DFT results

## gas-phase reaction CH3CH(CH3)NCCHNC(CH3)CH3 → CH3C(CH3)NCHCNH + CH3CHCH2
optB88-vdW//PBE0-D3(BJ) results
remark: not checked against measurements
ΔrH(298 K): 83.4 kJ/mol